{"formula": "monoclinic HfO2", "sg": "P21/c", "case": "interstitial C, net spin 1 μB at charge +3 and 0 μB at charge +2, in a metastable form at charge +3", "xc": "HISS", "remark": "one charge is never the lowest (negative U); such barriers missed their lab check, and real ones can be far lower", "classical e⁻ capture barrier (CCD curve crossing, q_initial = +3) [eV]": 1.69, "electron capture barrier from Marcus theory (initial charge state +3) [eV]": 2.02}
{"formula": "diamond cubic Si", "sg": "Fd-3m", "case": "Ga on Si's site next to interstitial C, net spin 0 μB at charge +1 and 1 μB at charge 0, in a metastable form at charge +1", "xc": "DD-r²SCAN", "remark": "one charge would lose its carrier to a band; such barriers missed their lab check, and real ones can be far lower", "height of the crossing point above the initial-state minimum in the configuration coordinate diagram, hole capture at q = 0 [eV]": 0.13, "activation barrier for capture of a hole at charge 0, Marcus model [eV]": 0.13}
{"formula": "4H-SiC", "case": "point defect H_i, M_tot = 0 μ_B at q = +1, M_tot = 1 μ_B at q = 0", "xc": "HISS", "remark": "one charge is never the lowest (negative U); one vibration describes it poorly; such barriers missed their lab check, and real ones can be far lower", "height of the crossing point above the initial-state minimum in the configuration coordinate diagram, hole capture at q = 0 [eV]": 0.02}
{"formula": "InGaZnO4", "sg": "P2/m", "case": "point defect Os_Ga, ordered cations, spin moment of 2 μB in the +3 charge state and 1 μB in the +2 charge state", "xc": "DFT-HSE06", "remark": "the carrier changes its orbital on the way; from an extrapolated curve; such barriers missed their lab check, and real ones can be far lower", "classical e⁻ capture barrier (CCD curve crossing, q_initial = +3) [eV]": 0.26}
{"formula": "β-Si3N4", "sg": "P63/m", "case": "vanadium (V, which isn't a vacancy) on Si's site, net spin 2 μB at charge -1 and 3 μB at charge -2", "xc": "DFT-HSE06", "remark": "such barriers missed their lab check, and real ones can be far lower", "classical e⁻ capture barrier (CCD curve crossing, q_initial = -1) [eV]": 0.00, "electron capture barrier from Marcus theory (initial charge state -1) [eV]": 0.00}
{"formula": "wurtzite AlN", "case": "Be_Al–V_Al pair, M_tot = 2 μ_B at q = +2, M_tot = 1 μ_B at q = +1", "xc": "DFT-r2SCAN", "remark": "the same atoms are lower as another defect; such barriers missed their lab check, and real ones can be far lower", "height of the crossing point above the initial-state minimum in the configuration coordinate diagram, hole capture at q = +1 [eV]": 0.04, "activation barrier for capture of a hole at charge +1, Marcus model [eV]": 0.04}
{"formula": "wurtzite GaN", "case": "point defect Ru_i, M_tot = 1 μ_B at q = +1, M_tot = 0 μ_B at q = 0, metastable state at q = +1", "xc": "DFT-HSE06", "remark": "one charge is never the lowest (negative U); the spin is unsure; such barriers missed their lab check, and real ones can be far lower", "classical e⁻ capture barrier (CCD curve crossing, q_initial = +1) [eV]": 0.06, "electron capture barrier from Marcus theory (initial charge state +1) [eV]": 0.06, "height of the crossing point above the initial-state minimum in the configuration coordinate diagram, hole capture at q = 0 [eV]": 2.01, "activation barrier for capture of a hole at charge 0, Marcus model [eV]": 1.62}
{"formula": "alpha-quartz SiO2", "case": "point defect Ir_i, M_tot = 1 μ_B at q = +2, M_tot = 2 μ_B at q = +1, metastable state at q = +1", "xc": "DFT-r2SCAN", "remark": "a lower electronic state was found; from an extrapolated curve; such barriers missed their lab check, and real ones can be far lower", "classical e⁻ capture barrier (CCD curve crossing, q_initial = +2) [eV]": 2.40}